compound  space group  system  functional  remark  result  observed
m-gallium monotelluride  -  2D form, 2L  PBE+D3  doubtful: the k-mesh, or the interpolation on it, may be too coarse  ionization potential 4.83 eV  GaTe (C2/m): ionisation energy = 4.95 eV
GeSnPCl  R3m  -  DFT-PBEsol  -  density of states within about 0.2 eV of the Fermi energy 0.095 states/eV per atom  -
ordered Ga0.2Al0.8Sb  Imm2, #44  (100) slab, 8.7 Å slab  revTPSS  -  EA 4.10 eV  -
H12CrN4Cl2I  C2/m  S substituting for Cl, 1 in 4  DFT-PBEsol  -  lattice parameter a 8.762 Å; cell length b 7.894 Å; unit-cell parameter c 8.067 Å; avg. dopant–NN distance (3 neighbors) 2.217 Å; volume change per atom -1.247 %  -
FeB-type TiSi  Pnma  (001) surface, 5.0 Å film  DFT-PBE  -  density of states within about 0.2 eV of the Fermi energy 1.217 states/eV per atom  -
WTiCN  P3m1, #156  -  PET-MAD-S 1.6 (machine-learned potential)  -  elastic stiffness c44 175.4 GPa; νH 0.201; longitudinal wave speed cL in a polycrystal 7.114 km/s; speed of sound (shear waves, polycrystal) 4.354 km/s; Debye temperature from elastic constants 659.9 K  -
Zn4Mg2S3Te3  P3m1, #156  neutral antisite S on the Te sublattice (site 2 of 3), cell size N_atoms = 36  HSE06@PBE  -  calculated widest band gap in the vicinity of the Fermi level 1.602 eV; calculated E_LUMO − E_HOMO 1.602 eV  -
stannic sulfide  I-42d, #122  (110) slab, 10.2 Å slab  DFT-PBE  -  ionization potential 6.48 eV  SnS2 (P-3m1): ionisation energy = 6.54 eV
VNbC  P3m1, #156  -  DFT-PBEsol  -  density of states within about 0.4 eV of the Fermi energy 0.620 states/eV per atom  -
Hf2SiGeO8  P-1, #2  -  DFT (LDA)  -  formation energy -3.16 eV/atom  -
delta′-dititanium nitride  I4_1/amd, #141  neutral N monovacancy, Ti-rich limit, 30-atom supercell  DFT-PBE  -  E_f 0.49 eV  -
ordered Cd0.5Zn0.5Se  R3m, #160  (11-20) slab, 6.2 Å slab  DFT-PBEsol  -  γ_surf 0.36 J m-2  -